Calculated properties

formula, space group, case, theory, remark, theoretical band gap [eV], observed
triclinic C10HgMn2O10, P-1, +3% (010) biaxial strain, RS-DDH, -, 5.0, -
trigonal Ga2Ni2LaMg, P-3m1, "under biaxial strain of +2.4% in the (0001) plane, other dimensions fixed", PBEsol+DMFT, -, 0.0, -
triclinic Sc2Si4O11, P-1, uniaxial strain ε = -1.6% along [100], DSH, -, 8.4, -
orthorhombic Hf2Ca2S3O3, Fmm2, -, GW (G0W0 from r2SCAN), -, 3.2, -
ScTiCo2, P4/mmm, -, DFT (r2SCAN), -, 0.0, -
CaFeNiSi2, I-4m2, -2% biaxial strain in the (001) plane, hybrid DFT (HSE06), -, 0.0, -
monoclinic C5H8NO3PTe, P21/c, -, mTASK, -, 2.4, -
orthorhombic Au2CuSb, Pmmm, -, hybrid DFT (HSE06), -, 0.0, -
tetragonal Ta4Sn4TeSe3, I4mm, "under biaxial strain of +2% in the (001) plane, other dimensions fixed", rVV10, -, 0.0, -
orthorhombic ordered Si0.75Ge0.25C, Amm2, -, WC, -, 1.9, -
alpha-TeO2, P41212, +1% uniaxial strain along [001], DFT-PBEsol, -, 2.8, "unstrained TeO2 (α, P41212): optical gap = 3.75 eV"
orthorhombic GeAsSe, Pnna, -, r2SCAN+rVV10, -, 1.8, -
triclinic Zn3Mg2Se2O3, P1, -, hybrid DFT (HSE06), -, 2.2, -
tetragonal AuRbCs4O2Se, P4/mmm, -, DFT (r2SCAN), -, 1.4, -
tetragonal AuIr5, P4/mmm, -, hybrid DFT (HSE06), -, 0.0, -
MnPt3Ni4, P4/mmm, -0.5% biaxial strain in the (001) plane, hybrid DFT (HSE06), not the ground state, 0.0, -
RuNi5Si6, Pmm2, -, hybrid DFT (HSE06), -, 0.0, -
triclinic SnAg2SrS3Se, P1, -, revM06, -, 2.6, -
triclinic KPH, P1, uniaxial strain ε = -1.5% along [100], evGW0@r2SCAN, -, 3.9, -
rhombohedral Ni2Co3Pd2, R3m, "under biaxial strain of -3% in the (11-20) plane, other dimensions fixed", DFT (r2SCAN), -, 0.0, -
triclinic C22H8S6, P-1, P = 0.5 GPa, HISS, -, 1.4, -
tetragonal Ni2PdCu3Fe6, P4/mmm, -1.5% (001) biaxial strain, HISS, -, 0.0, -
monoclinic C3H9ClSn, P21/m, P = 1 GPa, DD-r2SCANH, -, 8.0, -
monoclinic Al4GaInSe6, Cm, +3.38% [010]/[001] shear strain, HSE06+D3, -, 2.4, -
orthorhombic ReUB4, Cmmm, -, DFT (LDA), -, 0.0, -
alpha-PbO2, Pbcn, -, hybrid DFT (HSE06), -, 0.2, "PbO2 (β, P42/mnm): optical gap = 1.7 eV"
monoclinic Pt2SnSe6, C2/m, uniaxial strain ε = +1% along [010], DFT (LDA), -, 0.4, -
monoclinic Pt3CoGeSi3, Pm, -0.8% (010) biaxial strain, DFT (r2SCAN), -, 0.0, -
monoclinic C28H20N2O2S2, P21/c, P = 1.5 GPa, HSE06+D3(BJ), -, 1.7, -
rhombohedral Ti8SiC3, R-3m, -, vdW-DF-cx, -, 0.0, -
monoclinic C10Br8, P21/c, -, r2SCAN+D3(BJ), doubtful: it relaxed to a cell whose proportions differ from the given one's by over 8%, 2.0, -
Pb6GeSi5, P3m1, on the lattice of Sn6GeSi5, SOGGA, -, 0.0, -